rev-vdW-DF2 predicts that SiHI2 adsorbed on Si-terminated tetragonal WSi2(112) precovered with 6.4 CH per nm² (1.24 nm² cell) (remark: this method missed its lab check on clean surfaces; the surface itself rearranges; the layer rearranges into a higher form than its reference, and a lower one may exist; an adsorbed state may be short-lived) has a ΔE_ads relative to the clean surface (positive = weaker adsorption) of 0.31 eV.

optB88-vdW//rev-vdW-DF2 gives Mo(C6H6)(CO)3(ads) on NH-precovered Mo(110) with a NH areal density of 9.1 × 10^14 cm⁻² (periodic surface cell of 1.75 square nanometres) (remark: the same calculation in rev-vdW-DF2 missed its lab check on clean surfaces; the layer rearranges into a lower form than its reference; it may split as it lands) a ΔE_ads relative to the clean surface (positive = weaker adsorption) of 1.57 eV.

optB88-vdW//rev-vdW-DF2 gives HCOOH* on Ir(111) at an EtCp precoverage of 1.2 nm⁻² (periodic surface cell of 1.61 square nanometres) (remark: the same calculation in rev-vdW-DF2 missed its lab check on clean surfaces; the clean surface's cell may differ in width) a ΔE_ads relative to the clean surface (positive = weaker adsorption) of 0.07 eV.

rev-vdW-DF2 gives TiCl4 adsorbed on Al-terminated γ-TiAl(110) precovered with 6.6 C2H5 per nm² (periodic surface cell of 1.37 square nanometres) (remark: this method missed its lab check on clean surfaces; the surface itself rearranges; the program warned about an electronic state; an adsorbed state may be short-lived; may include a further rebuilding of the surface; it binds differently on the clean surface) a ΔE_ads relative to the clean surface (positive = weaker adsorption) of 1.89 eV.

optB88-vdW//rev-vdW-DF2 gives Rh(acac)(cod) adsorbed on Rh(111) precovered with 15.9 Zn per nm² (1.57 nm² cell, acac: acetylacetonate, cod: 1,5-cyclooctadiene) (remark: the same calculation in rev-vdW-DF2 missed its lab check on clean surfaces; it binds differently on the clean surface) a ΔE_ads relative to the clean surface (positive = weaker adsorption) of 1.66 eV.

RPBE//rev-vdW-DF2 predicts that Al(N(CH3)2)3 adsorbed on Al/Sc-terminated Al3Sc(111) precovered with 7.9 Br per nm² (periodic surface cell of 2.03 square nanometres) (remark: the same calculation in rev-vdW-DF2 missed its lab check on clean surfaces; it binds differently on the clean surface) has a ΔE_ads relative to the clean surface (positive = weaker adsorption) of 0.76 eV.

optB88-vdW//rev-vdW-DF2 predicts that adsorbed SiH2Cl2 on the Si-terminated (10-12) surface of TaSi2 at a preadsorbed Si coverage of 11.8 atoms nm⁻² (periodic surface cell of 1.53 square nanometres) (remark: the same calculation in rev-vdW-DF2 missed its lab check on clean surfaces; an adsorbed state may be short-lived; it binds differently on the clean surface) has a ΔE_ads relative to the clean surface (positive = weaker adsorption) of 0.16 eV.

RPBE//rev-vdW-DF2 gives adsorbed Co(CH2CHCH2)(CO)3 on the Si-terminated (111) surface of CoSi2 at a preadsorbed Si coverage of 16.1 atoms nm⁻² (periodic surface cell of 1.49 square nanometres) (remark: the same calculation in rev-vdW-DF2 missed its lab check on clean surfaces; it binds differently on the clean surface) a ΔE_ads relative to the clean surface (positive = weaker adsorption) of -0.34 eV.

r²SCAN+rVV10//rev-vdW-DF2 predicts that SiH2I2* on Co/Si-terminated CoSi(100) bearing 1.3 pre-adsorbed N,N′-diisopropylacetamidinate (iPr-amd) ligands per nm² (1.56 nm² cell, iPr-amd: N,N'-diisopropylacetamidinate) (remark: the same calculation in rev-vdW-DF2 missed its lab check on clean surfaces; an adsorbate has partly split; an adsorbed state may be short-lived; it may split as it lands; the slab's lower magnetic state isn't used; the clean surface's cell may differ in width) has a ΔE_ads relative to the clean surface (positive = weaker adsorption) of 0.35 eV.

rev-vdW-DF2 predicts that Cu(hfac)(cod) adsorbed on Al-terminated θ-CuAl2(001) precovered with 15.9 Al per nm² (1.83 nm² cell, cod: 1,5-cyclooctadiene, hfac: hexafluoroacetylacetonate) (remark: this method missed its lab check on clean surfaces; the surface itself rearranges; a bond is so stretched that an adsorbate may be little more than its pieces; an adsorbed state may be short-lived; it may split as it lands; the clean surface was searched harder than the layer) has a ΔE_ads relative to the clean surface (positive = weaker adsorption) of 0.20 eV.

optB88-vdW//rev-vdW-DF2 predicts that SiH3N(CH3)2 adsorbed on (112)-oriented, Si-terminated tetragonal MoSi2 after prior adsorption of 8.1 Cl atoms/nm² (periodic surface cell of 1.24 square nanometres) (remark: the same calculation in rev-vdW-DF2 missed its lab check on clean surfaces; the surface itself rearranges; the layer has a lower arrangement that the search missed; may include a further rebuilding of the surface; it binds differently on the clean surface) has a ΔE_ads relative to the clean surface (positive = weaker adsorption) of 0.64 eV.

r²SCAN+rVV10//rev-vdW-DF2 gives C2H5 adsorbed on Ru(0001) precovered with 3.1 Me-amd per nm² (1.59 nm² cell, Me-amd: N,N'-dimethylacetamidinate) (remark: the same calculation in rev-vdW-DF2 missed its lab check on clean surfaces; the clean surface's cell may differ in width) a ΔE_ads relative to the clean surface (positive = weaker adsorption) of 0.75 eV.

rev-vdW-DF2 gives AlCl3* on Al3Ta(110) (Al-terminated) with 8.6 F per nm² pre-adsorbed (periodic surface cell of 1.4 square nanometres) (remark: this method missed its lab check on clean surfaces; the surface itself rearranges; it binds differently on the clean surface) a ΔE_ads relative to the clean surface (positive = weaker adsorption) of 0.99 eV.

rev-vdW-DF2 gives HI* on RuAl(100) (Al-terminated) with 5.6 I per nm² pre-adsorbed (periodic surface cell of 1.07 square nanometres) (remark: this method missed its lab check on clean surfaces; an adsorbed state may be short-lived; it binds differently on the clean surface) a ΔE_ads relative to the clean surface (positive = weaker adsorption) of -0.13 eV.

r²SCAN+rVV10//rev-vdW-DF2 gives IrCl3 adsorbed on Si-terminated IrSi(011) (b < a < c) precovered with 8.3 I nm⁻² (periodic surface cell of 1.57 square nanometres) (remark: the same calculation in rev-vdW-DF2 missed its lab check on clean surfaces; the layer rearranges into a higher form than its reference, and a lower one may exist; it may split as it lands; a bond is so stretched that an adsorbate may be little more than its pieces; an adsorbed state may be short-lived; the clean surface was searched harder than the layer) a ΔE_ads relative to the clean surface (positive = weaker adsorption) of 2.33 eV.

optB88-vdW//rev-vdW-DF2 gives SiH4 adsorbed on Si-terminated NbSi2(10-12) precovered with 9.1 Cl per nm² (1.53 nm² cell) (remark: the same calculation in rev-vdW-DF2 missed its lab check on clean surfaces; the surface itself rearranges; an adsorbed state may be short-lived; the layer has a lower arrangement that the search missed; the search may have missed a lower arrangement of the layer; may include a further rebuilding of the surface; it binds differently on the clean surface) a ΔE_ads relative to the clean surface (positive = weaker adsorption) of 0.34 eV.